crystal, space group, system, functional, remark, isotropic ¹⁷O hyperfine constant A_iso [MHz], uniaxial hyperfine constant b of the oxygen-17 nucleus (A∥ = a + 2b) [MHz], C_Q(¹⁷O) [MHz], atomic spin population (Voronoi partitioning) [electrons]
monoclinic HfO2, P21/c, "B-for-Hf substitution, charge +1, spin 1, about C1 symmetry, nucleus: O with 3 Hf at 2.07 to 2.12 Å, 2.85 Å from the atom with the most spin", PBEsol on HSE06 geometries, "a lower, rearranged state exists", -5.72, -7.24, 0.04, 0.104